Computed values

According to r²SCAN, an O atom (bonded to 3 Ga; 2.46 Å from the defect) at an O vacancy (charge 0; the missing O was bonded to 2 Ga and 2 Zn; nearest metals Ga at 1.2 Å, Zn at 1.8 Å, Zn at 1.9 Å, Ga at 2.6 Å and Ga at 2.9 Å) in low-density non-crystalline InGaZnO4 (mass density 5.53 g/cm³) (remark: not checked against measurements; a learned potential made the glass; with the core hole its sign may differ) has an initial-state O 1s binding-energy shift (relative to its element's mean in the defect-free film) of 0.68 eV and an initial-state O 1s binding-energy shift (relative to the same atom without the defect) of 0.19 eV. At the r2SCAN+rVV10 level, a substrate-free brookite-type TiO2 film ((010) orientation, 4 cation layers) (indices in the a, b, c = 9.2, 5.4, 5.1 Å setting, adsorbate-free) (remark: not checked against measurements) shows an effective coordination number in cation layer 1 (counted from the surface, mean of both faces) of 4.5 and an effective coordination number in cation layer 2 (counted from the surface, mean of both faces) of 5.5. At the PBE0-D3(BJ)//ωB97X-D3(BJ) level, the dipolar dissociation (DD) channel e⁻ + WCl2Br3 → Br⁻ + [WCl2Br2]⁺ + e⁻ (gas phase) (remark: not checked against measurements) shows a thermochemical threshold energy at 0 K of 6.78 eV. At the r²SCAN level, Ru on B's site in Al7BN8 (Cm) (an ordered alloy) shows a Bader charge of the Ru atom (defect charge +3) of 1.65 e, a Bader charge of the Ru atom (defect charge +2) of 1.48 e, a Bader charge of the Ru atom (defect charge +1) of 1.27 e, a Bader charge of the Ru atom (defect charge 0) of 1.05 e, a Bader charge of the Ru atom (defect charge -1) of 0.75 e and a Bader charge of the Ru atom (defect charge -2) of 0.42 e.